Calculated properties

formula	case	functional	remark	result
(101) surface of α-cristobalite SiO₂ with a single-silanol density of 4.9 nm⁻²	N atom (in H2MgN; bonded to 2 H and Mg) of the adsorbed product of the step O-Mg(C5H5)* + NH3 → O-Mg(NH2)* + CpH (earlier: MgCp2 binds at O-H and loses Cp as CpH), coverage 0.61 per nm²	HSE06 ΔSCF on r2SCAN+rVV10 geometries	its lab check passed, but had no case like this; the product may have lower forms	core-level N 1s binding energy (from the vacuum level of the adsorbate-free surface, calibrated to one measured line) 402.37 eV
β-Si₃N₄(0001) surface with 6.0 NH₂ and 6.0 NH groups per nm²	N atom (in BCl2H5HfN3; bonded to 2 H, B and Hf) of the adsorbed product of the step Hf-N-H* + BCl3 → Hf-N-BCl2* + HCl (earlier: HfCl4 binds at N-H and loses Cl as HCl, then NH3 replaces the grafted group's Cl with NH2, releasing HCl (three times)), coverage 0.67 per nm²	HSE06 ΔSCF on r2SCAN+rVV10 geometries	its lab check passed, but had no case like this; the product may have lower forms	core-level N 1s binding energy (from the vacuum level of the adsorbate-free surface, calibrated to one measured line) 402.48 eV; core-level N 1s binding-energy shift (relative to the substrate's own line) 2.05 eV
bare AlN (10-10) substrate	surface N atom (bonded to 2 Al, and to Mo of the adsorbate; 0.1 Å above the adsorbate-free surface's top heavy atom) beside the adsorbed product of the step MoO2Cl2 → MoO2Cl* + Cl*, coverage 1.08 per nm²	HSE06 ΔSCF on r2SCAN+rVV10 geometries	its lab check passed, but had no case like this; the product may have lower forms	core-level N 1s binding energy (from the vacuum level of the adsorbate-free surface, calibrated to one measured line) 401.79 eV; core-level N 1s binding-energy shift (relative to the substrate's own line) 0.67 eV
hydroxylated (-111) face of monoclinic-phase HfO₂ bearing 2.3 terminal and 2.3 bridging OH groups per square nanometer	N atom (bonded to 2 C, and to Hf of the surface) of intact adsorbed pyridine, coverage 0.76 per nm²	PBEsol ΔSCF on r2SCAN+rVV10 geometries	its lab check passed, but had no case like this	core-level N 1s binding energy (from the vacuum level of the adsorbate-free surface, calibrated to one measured line) 405.18 eV
clean Mo(110) surface	N atom (in C5H15N2Si; bonded to 2 C and Si, and to Mo of the surface) of reacted SiMe2(NMe2)2 (split into C5H15N2Si (on Mo) and CH3 (on Mo)), coverage 0.89 per nm²	RPBE ΔSCF on r2SCAN+rVV10 geometries	its lab check passed, but had no case like this; other products may be lower	core-level N 1s binding energy (from the Fermi level, calibrated to one measured line) 399.10 eV
bare TiN (100) substrate	surface N atom (bonded to 5 Ti, and to Hf of the adsorbate; level with the adsorbate-free surface's top heavy atom) beside intact adsorbed HfF4, coverage 0.86 per nm²	RPBE ΔSCF on r2SCAN+rVV10 geometries	its lab check passed, but had no case like this	core-level N 1s binding energy (from the Fermi level, calibrated to one measured line) 397.68 eV; core-level N 1s binding-energy shift (relative to the substrate's own line) 0.46 eV
amorphous HfO2 between TiN(111) electrodes with 5.2 more O per nm²	N atom (bonded to 6 Ti at 2.03 to 2.14 Å; 1.1 Å into the electrode from the electrode's outer plane) in a stack	PBEsol ΔSCF on r2SCAN geometries	atoms' shifts narrowly missed their lab check; one small model of the interface; the stack has a lower, rebuilt form	core-level N 1s binding energy (from the Fermi level, calibrated to one measured line) 397.90 eV; core-level N 1s binding-energy shift (relative to the mean line inside the electrode) 0.58 eV; initial-state part of the N 1s shift (relative to the mean line inside the electrode) 0.43 eV; final-state (screening) part of the N 1s shift (relative to the mean line inside the electrode) 0.15 eV
a-Al₂O₃ with OH coverage of 7.2 nm⁻²	N atom (in NH2; bonded to 2 H, and to O of the surface; accepting an H bond from O) of reacted NH (turned into NH2 (with H from the slab, on O)), coverage 0.90 per nm²	PBEsol ΔSCF on r2SCAN+rVV10 geometries	one small patch, and a learned potential made the glass; the surface is metastable, as it has a lower form; other products may be lower	core-level N 1s binding energy (from the vacuum level of the adsorbate-free surface, calibrated to one measured line) 405.99 eV